Computed values

CuPtZr₂ in P4/mmm | r²SCAN | density of states within about 0.2 eV of the Fermi level 0.839 states/eV per atom | mean Fermi velocity 3.865 10⁵ m/s